Simulation summary

Task: estimate the r2SCAN+rVV10 result for Cu<sub>4</sub>As<sub>4</sub>ClF<sub>19</sub> (P1, no. 1) (remark: not the ground state).
Answer: highest spin magnetic moment among all atomic sites 0.789 μ_B

Task: estimate the r2SCAN meta-GGA result for a neutral vacancy on the Te sublattice (site 3 of 4) in ordered Mg<sub>0.125</sub>Cd<sub>0.875</sub>Te (Fmm2, no. 42) (relative to the pure elements, supercell of 32 atoms).
Answer: formation enthalpy 2.94 eV

Q: What does DFT (PBEsol) give for HfGeO<sub>4</sub> (I4<sub>1</sub>/amd, no. 141) (remark: doubtful)?
A: The mean nearest-neighbour distance is 1.808 Å, the unit-cell edge length a is 6.648 Å and the average distance between Ge and its 4 nearest neighbours is 1.749 Å.

Q: What does DFT (PBEsol) give for Pd<sub>5</sub>RuGeSi<sub>2</sub>(110) surface (Amm2, no. 38) (5.2-Å-thick slab)?
A: The electron work function is 4.65 eV.

Task: estimate the r2SCAN+SOC result for the (010) surface of Zn3S2Te (Imm2) (11.9 Å film).
Answer: theoretical band gap 1.79 eV

Q: What does DFT (PBEsol) give for a neutral Zn-on-Mg antisite defect (next to 2 Ba, 9 Mg and 1 Zn) in ZnMg<sub>11</sub>Ba (P-1, no. 2) (calculated in a cell of 26 atoms)?
A: The average DOS within approximately ±0.4 eV of the Fermi level is 0.462 states/eV per atom.

Task: estimate the HSE06 hybrid DFT result for ordered Sr<sub>2.5</sub>Ca<sub>0.5</sub>Zn<sub>2</sub>(110) surface (P4/mmm, no. 123) (8.2-Å-thick slab) (remark: doubtful: it includes the strain energy of another functional's geometry).
Answer: surface energy 0.51 J m⁻²

Q: What does HSE06 hybrid DFT give for F-site Cl (site 1 of 2) in Cd<sub>4</sub>OF<sub>6</sub> (P4<sub>2</sub>/nmc, no. 137) (substitution level 1/24)?
A: The energy of substitution is 2.60 eV.

Q: What does r2SCAN meta-GGA give for a neutral F interstitial in Rb2LiAlH6 (P-3m1) (60-atom cell)?
A: The maximum host-atom displacement is 3.123 Å.

Q: What does DFT (PBEsol) give for Ti<sub>2</sub>Zr<sub>5</sub>N<sub>7</sub> (R-3m, no. 166)?
A: The formation enthalpy is -1.89 eV atom⁻¹.

Task: estimate the r2SCAN meta-GGA result for Cu<sub>4</sub>As(110) surface (I4/m, no. 87) (8.2-Å-thick slab).
Answer: average DOS within approximately ±0.2 eV of the Fermi level 0.325 states/eV per atom

Task: estimate the HSE06 hybrid DFT result for Sr3Zr2PbO9 (P-3m1).
Answer: formation enthalpy -2.84 eV atom⁻¹

Task: estimate the DFT (PBEsol) result for Ru11Rh3 (P3m1).
Answer: formation enthalpy 0.00 eV atom⁻¹

Task: estimate the DFT (PBEsol) result for In<sub>2</sub>Mg<sub>3</sub>Ca<sub>3</sub>(10-10) surface (P-62m, no. 189) (13.9-Å-thick slab).
Answer: electron work function 3.23 eV

Q: What does MACE-MPA-0 (machine-learned potential) give for Cr-site Nb in CrN<sub>2</sub> (P6<sub>3</sub>/mmc, no. 194) (substitution level 1/18)?
A: The energy of substitution is -0.39 eV.

Task: estimate the DFT (PBEsol) result for neutral interstitial Ba in GaPtBa (P2<sub>1</sub>3, no. 198) (relative to the pure elements, supercell of 24 atoms).
Answer: formation enthalpy 1.64 eV

Q: What does HSE06 hybrid DFT give for PdCoSb<sub>2</sub>(10-10) surface (P-3m1, no. 164) (6.8-Å-thick slab)?
A: The average DOS within approximately ±0.2 eV of the Fermi level is 0.575 states/eV per atom.

Q: What does PET-MAD-S 1.6 (machine-learned potential) give for Si substituting for Al (next to 2 P and 2 Sb) in In2AlPSb2 (Cm) (1 in 6)?
A: The energy of substitution is 1.49 eV.

Q: What does r2SCAN meta-GGA give for Ta4MoWO12 (C2/m)?
A: The highest spin magnetic moment among all atomic sites is 1.959 μ_B.

Q: What does r2SCAN meta-GGA give for AlZn<sub>2</sub>Y<sub>3</sub>Mg<sub>3</sub> (P-62m, no. 189)?
A: The unit-cell edge length a is 7.640 Å, the cell length c is 4.110 Å, the mass per unit volume is 3.976 g/cm^3, the mean nearest-neighbour distance is 2.923 Å and the minimum nearest-neighbour distance is 2.809 Å.

Q: What does r2SCAN meta-GGA give for the (010) surface of NiCu4Al2 (Cm) (7.1 Å film)?
A: The electron work function is 4.60 eV.

Q: What does SOGGA give for P substituting for N in Cr3CN (Cmcm) (1 in 6) (remark: doubtful: it includes the strain energy of another functional's geometry)?
A: The energy of substitution is 3.12 eV.

Task: estimate the r2SCAN+D4 result for Se-site Sb in a sheet of ordered GaSe<sub>0.5</sub>S<sub>0.5</sub> (substitution level 1/8).
Answer: net spin magnetic moment per cell 1 μ_B and highest spin magnetic moment among all atomic sites 0.236 μ_B

Q: What does MACE-MPA-0 (machine-learned potential) give for Ni<sub>2</sub>CoV<sub>2</sub>Si<sub>4</sub> (P3m1, no. 156)?
A: The bulk modulus B is 152 GPa.

Task: estimate the r2SCAN meta-GGA result for AlLa<sub>3</sub>O (Pm-3m, no. 221).
Answer: average DOS within approximately ±0.4 eV of the Fermi level 0.649 states/eV per atom

Q: What does r2SCAN+SOC give for Sn-site In in SnIr<sub>2</sub>LaSb (Cmme, no. 67) (substitution level 1/6)?
A: The average DOS within approximately ±0.4 eV of the Fermi level is 0.570 states/eV per atom.

Q: What does DFT (PBEsol) give for V<sub>2</sub>TiBaO<sub>8</sub> (P-3m1, no. 164)?
A: The theoretical direct band gap is 2.308 eV.

Q: What does optPBE-vdW give for Zn<sub>4</sub>Au<sub>5</sub>Ge(110) surface (P4/mmm, no. 123) (9.1-Å-thick slab)?
A: The electron work function is 4.90 eV.

Task: estimate the HISS result for AuTi<sub>6</sub>As<sub>2</sub>(10-10) surface (P-62m, no. 189) (18.2-Å-thick slab).
Answer: average DOS within approximately ±0.2 eV of the Fermi level 0.586 states/eV per atom

Task: estimate the r2SCAN+SOC result for a neutral H interstitial defect in padmaite (BiPdSe) (calculated in a cell of 24 atoms).
Answer: average DOS within approximately ±0.4 eV of the Fermi level 0.406 states/eV per atom

Q: What does DFT (PBEsol) give for Sn<sub>2</sub>Sr<sub>3</sub>GeF<sub>18</sub> (R32, no. 155)?
A: The E<sub>mix</sub> (ref. SrSnF<sub>6</sub> and SrGeF<sub>6</sub>, both P312) is 1.843 meV atom⁻¹.

Task: estimate the r2SCAN meta-GGA result for Mg2ScSbO6 (R3).
Answer: unit-cell edge length a 5.204 Å and cell length c 14.04 Å